Calculated properties

formula; space group; case; theory; remark; result
orthorhombic Si2N2O; Cmc21; Cu atom occupying a Si lattice site, charge -3; r2SCAN; -; "q_Bader(N) averaged over 2 atoms 3.3 Å from the defect center -2.33 e; Bader charge on a single O atom at 3.4 Å from the defect centre -1.66 e; Bader charge on a single N atom at 3.4 Å from the defect centre -2.34 e"
hexagonal Ti3SiC2; P63/mmc; Ta diffusing by the vacancy mechanism, starting from Ta on Si's site and a vacancy of Si, whose lowest pair has Ta moved to Ti's site; PBEsol on r²SCAN geometries; the same calculation in r2SCAN missed its lab check; Ea for diffusion at constant cv 1.03 eV
SiH2I2(ads) on TiSi2(111) (C54 phase, Si-terminated, precovered with N(CH3)2 at 3.7 × 10¹⁴ cm⁻²); -; 1.36 nm² cell; rev-vdW-DF2; it may split as it lands; "net QTAIM charge on the adsorbate 0.00 e; change in surface work function after adsorption 0.24 eV; upper end of the adsorbate's harmonic vibrational spectrum 2195 cm⁻¹"
bare monoclinic HfO2(001); -; "Si atom (in H7NSi3; bonded to 3 H and N) of reacted trisilylamine (split into H8NSi3 (on Hf and O) and H (on Hf)), coverage 0.95 per nm²"; HSE06 ΔSCF on r²SCAN+rVV10 geometries; "not checked against measurements; the surface is metastable, as it has a lower form; other products may be lower"; Si 2p3/2 core-level shift with respect to gaseous SiH3(NSi2H6) (its Si bound to 3 H and N) -0.73 eV
bare p(2×2) buckled-dimer (100) surface of germanium modified by adding 6.3 fluorine atoms per square nanometer; -; recoil ejection of F from the surface, kick along the outward normal to the F atom, which has 1 F-Ge bond to the surface and is outermost, 1.28 nm² cell at 0 K; r²SCAN molecular dynamics; "this method missed its lab check on differences between elements' cohesive energies; from the kinematics of one elastic head-on hit from behind, so not a sputtering threshold"; "binary-collision lower limit on the He ion energy needed for the threshold recoil 8.85 eV; binary-collision lower limit on the Ne ion energy needed for the threshold recoil 5.09 eV; binary-collision lower limit on the Ar ion energy needed for the threshold recoil 5.83 eV; binary-collision lower limit on the Kr ion energy needed for the threshold recoil 8.45 eV; binary-collision lower limit on the Xe ion energy needed for the threshold recoil 11.5 eV; electron energy Ee required to produce the threshold recoil in a head-on elastic collision 42.3 keV"
wurtzite AlN; -; vacancy-Ge pair (V_N–Ge_Al), net spin 0 μB at charge +2 and 1 μB at charge +1; HSE06; -; "configuration coordinate displacement ΔQ for the +2/+1 transition 2.67 amu^½ Å; largest atomic displacement between the +2 and +1 charge states 0.35 Å"
antiferrodistortive SrTiO3; -; Ni atom occupying a Ti lattice site, net spin 0 μB at charge 0 and 1 μB at charge -1; DD-r²SCAN; "one charge is never the lowest (negative U); depends on the cell's size; may include a distortion of the host itself; such values missed their lab check"; "vertical photoluminescence energy for electron capture at charge 0 1.43 eV; Franck-Condon photoionization energy for hole release from charge 0 2.32 eV"
amorphous In-Ga-O with In:Ga = 1:5; -; O atom (bonded to 3 Ga at 1.90 to 2.00 Å), defect-free, quenched sample 4; LAK on r²SCAN geometries; "such values missed their lab check; a learned potential made the glass"; nuclear quadrupole coupling constant C_Q of ¹⁷O 3.36 MHz